{"compound": "scheelite LuNbO₄", "space_group": "I4₁/a", "system": "interstitial Nb (Nbᵢ)", "method": "r2SCAN with HSE06 band edges", "no. of unpaired e⁻ (charge +5)": 0.00, "no. of unpaired e⁻ (charge +4)": 1, "no. of unpaired e⁻ (charge +3)": 0.00, "no. of unpaired e⁻ (charge +2)": 1, "no. of unpaired e⁻ (charge +1)": 0.00, "no. of unpaired e⁻ (charge 0)": 1}